{"compound": "rock salt titanium mononitride", "space_group": "Fm-3m", "method": "r2SCAN", "density [g/cm³]": 5.42, "cohesive energy [eV/atom]": 6.67, "states at Fermi level [per eV per atom]": 0.41, "measured": "density 5.43 g/cm³ (face-centred cubic), cohesive energy 6.62 eV per atom (NaCl type)"}
{"compound": "Ru3P4", "space_group": "Pmn21", "method": "r2SCAN+rVV10", "density [g/cm³]": 6.99, "energy above competing phases [meV/atom]": 144, "cohesive energy [eV/atom]": 5.42, "states at Fermi level [per eV per atom]": 0.50}
{"compound": "Zn₃Ti₂Si", "space_group": "P2/m", "method": "r2SCAN", "density [g/cm³]": 6.13, "energy above competing phases [meV/atom]": 59, "cohesive energy [eV/atom]": 3.45, "states at Fermi level [per eV per atom]": 0.38}
{"compound": "IrSn₂O₆", "space_group": "Pmn2₁", "method": "r2SCAN+rVV10", "density [g/cm³]": 8.41, "energy above competing phases [meV/atom]": 31, "cohesive energy [eV/atom]": 5.11, "states at Fermi level [per eV per atom]": 0.17}